Formula & Space group & Case & Theory & Result \\
\hline
AuSO4 & P-1 & at 300 K & r2SCAN+rVV10 & upper cut-off frequency enclosing 90% of the integrated spectral thermal conductivity κ(ω) 195 cm^-1 \\
indium(II) sulfide & R3m, No. 160 & - & r2SCAN + spin-orbit coupling & intrinsic a-axis thermopower at 600 K -892 μV/K; c-axis Seebeck coefficient α_c (undoped, T = 600 K) 31 μV/K \\
Ga2FeLa2Ge4 & I4/mmm, No. 139 & - & r2SCAN + spin-orbit coupling & magnetocrystalline anisotropy constant 0.20 MJ/m³; magnetocrystalline energy 0.23 meV per magnetic atom \\
NpDyBa2O6 & C2/m, No. 12 & - & DFT-r2SCAN & magnitude of the Np spin magnetic moment with spin-orbit coupling, excluding 4f moments 1.70 μ_B \\